First-principles data

We ran r2SCAN+rVV10 on Ca3TeSe2 in Immm, No. 71 and found that its electron effective mass m* is 0.39 mₑ.
When K3TlNp2S6 in C2/m, No. 12 is calculated with r2SCAN+rVV10, the electron effective mass m* is 36.00 mₑ.
We ran DFT (r2SCAN) on Y3BeCrS7 in P63, No. 173 and found that its electron effective mass m* is 3.20 mₑ.
We ran r2SCAN+rVV10 on CH6N2O3 in Pbcn, No. 60 and found that its electron effective mass m* is 1.90 mₑ.
When C20H42S2 in P-1 is calculated with r2SCAN+rVV10, the electron effective mass m* is 2.20 mₑ.
We ran r2SCAN+rVV10 on C8H22I6N2Sn2 in C2/c, No. 15 and found that its electron effective mass m* is 1.40 mₑ.
We ran DFT (r2SCAN) on RbNa2BO3 in Pmmn, No. 59 and found that its electron effective mass m* is 0.47 mₑ.
We ran r2SCAN+rVV10 on Tl2ReBr2Cl4 in I4/mmm and found that its electron effective mass m* is 2.00 mₑ.
When dicalcium manganate in Cmce, No. 64 is calculated with r2SCAN+U, the electron effective mass m* is 0.46 mₑ.
We ran DFT (r2SCAN) on Li5PaO5 in C2/m, No. 12 and found that its electron effective mass m* is 3.30 mₑ.
When Rb4AuCl3 in Cmmm, No. 65 is calculated with r2SCAN+rVV10, the electron effective mass m* is 0.87 mₑ.
We ran r2SCAN+rVV10 on NaAu(CN3S2)2·3H2O in P-1, No. 2 and found that its electron effective mass m* is 3.40 mₑ.
When Tl2WBr6 in I4/m, No. 87 is calculated with r2SCAN+U+rVV10, the electron effective mass m* is 3.60 mₑ.
We ran DFT (r2SCAN) on nickel(II) hexacyanoplatinate(IV) in Fm-3m, No. 225 and found that its electron effective mass m* is 13.00 mₑ.
We ran r2SCAN+rVV10 on K2NaSbSe4 in I-42m, No. 121 and found that its electron effective mass m* is 0.70 mₑ.
We ran r2SCAN+rVV10 on KCuPaSe3 in Cmcm, No. 63 and found that its electron effective mass m* is 5.50 mₑ.
We ran DFT (r2SCAN) on K2VO2F3 in Pnma, No. 62 and found that its electron effective mass m* is 13.00 mₑ.
We ran r2SCAN+rVV10 on RbTl2LaCl6 in R3, No. 146 and found that its electron effective mass m* is 43.00 mₑ.
We ran r2SCAN+U on Ag3FeV2O8 in C2/c and found that its electron effective mass m* is 5.20 mₑ.
We ran DFT (r2SCAN) on Ca2Ag2F7 in C2/m, No. 12 and found that its electron effective mass m* is 15.00 mₑ.
We ran r2SCAN+rVV10 on C10H13NO3 in P-1, No. 2 and found that its electron effective mass m* is 4.30 mₑ.
When Sr2Mn(CO3)F5 in P21/c, No. 14 is calculated with r2SCAN+U, the electron effective mass m* is 20.00 mₑ.
When Cu2CoSiO5 in C2/m, No. 12 is calculated with r2SCAN+U, the electron effective mass m* is 10.00 mₑ.
When Ti3TeO8 in P1 is calculated with DFT (r2SCAN), the electron effective mass m* is 4.70 mₑ.
In the lab, Mg2Si0.5Sn0.5 (alloy, Fm-3m) shows an electron mass of 0.9 m_e (polycrystal, 1.9e+20 carriers per cm³, density-of-states, n-type, Sb-doped, two conduction bands, low-temperature heat capacity). When Mg4SnSi in P4/mmm is calculated with DFT (r2SCAN), the electron effective mass m* is 0.29 mₑ.
We ran r2SCAN+U on TiVO3 in R3c and found that its electron effective mass m* is 4.30 mₑ.
When Fr2VS2 in Ibam, No. 72 is calculated with r2SCAN+rVV10, the electron effective mass m* is 1.60 mₑ.
When SrHfBr6 in C2/m is calculated with r2SCAN+rVV10, the electron effective mass m* is 1.50 mₑ.
We ran r2SCAN+U on CoTa2O6 in P321 and found that its electron effective mass m* is 3.40 mₑ.
We ran r2SCAN+rVV10 on stannous metaphosphate in P21/c, No. 14 and found that its electron effective mass m* is 1.70 mₑ.
When SrPbSe2 in P4/mmm, No. 123 is calculated with r2SCAN+rVV10, the electron effective mass m* is 0.18 mₑ.
We ran r2SCAN+rVV10 on C6H15BrN3NaO3 in P31c, No. 159 and found that its electron effective mass m* is 0.58 mₑ.